Computed values

Formula	Symmetry	Functional	Result
LiBeAs	F-43m	r2SCAN+rVV10	shear elastic modulus 54 GPa; E-modulus 130 GPa
Ba3Tb2O5I2	I4/mmm	r2SCAN+rVV10	bulk modulus B 46 GPa
wulfenite (lead molybdate)	-	HSEsol	calculated band gap 3.7 eV
Co<sub>2</sub>Lu<sub>6</sub>Sn	No. 71	r2SCAN	heat of formation -0.3 eV atom⁻¹